Calculated properties

DFT-HSE06 gives CuGeAsSe(11-20) (R3m) (7.9 Å film) a calculated smallest direct gap of 1.194 eV.
vdW-DF-C09 predicts that CaBi2O4(110) (C2/m) (13.3 Å film) has a calculated smallest direct gap of 1.716 eV.
HSE12 predicts that Cs2NbSeCl5(100) (I4mm) (7.3 Å film) has a calculated smallest direct gap of 3.343 eV.
HISS predicts that ordered K0.5Na0.5CuTe(11-20) (P-3m1) (11.0 Å film) has a calculated smallest direct gap of 2.554 eV.